{"formula": "gaseous TeHMe", "case": "name: hydrido(methyl)tellurium", "xc": "B2GP-PLYP-D3(BJ)//ωB97X-D3(BJ)", "remark": "not checked against measurements", "VIE [eV]": 8.31, "AIE [eV]": 8.29}
{"formula": "gaseous Si(allyl)F3", "case": "name: (allyl)trifluorosilane", "xc": "ωB97M-V//ωB97X-D3(BJ)", "remark": "not checked against measurements", "VIE [eV]": 10.02, "AIE [eV]": 9.47}
{"formula": "gaseous ZrF4", "case": "name: zirconium tetrafluoride", "xc": "CCSD(T)//ωB97X-D3(BJ)", "VIE [eV]": 15.37}
{"formula": "gaseous HfBr", "case": "name: hafnium monobromide", "xc": "PBE0-D3(BJ)//ωB97X-D3(BJ)", "remark": "not checked against measurements; includes a large, rough spin-orbit shift", "VIE [eV]": 6.96, "AIE [eV]": 6.84}